DFT results

At the rev-vdW-DF2//r2SCAN+rVV10 level, the reaction AlCl3 → AlCl2* + Cl* (dissociative adsorption) on pristine Rh(111) surface (A = 0.99 nm² per surface cell) (remark: not checked against measurements; its electronic state is in doubt; r2SCAN+rVV10's magnetism here may be an artefact) shows an E$_{ads}$ of the unreacted molecule (negative = bound) of -2.10 eV, a reaction energy relative to the separated reactants of -2.21 eV and a ΔE$_{rxn}$ from the separated reactants to the product, at the most favourable site found of -2.34 eV.